Task: estimate the r²SCAN result for monoclinic BaSrCaAg$_3$O$_6$ (Cm) (remark: doubtful: the cell and its end members may not have kept one structure).
Answer: energy of mixing from BaSr2Ag3O6 and BaCa2Ag3O6 in the C2/m structure 0.889 meV/atom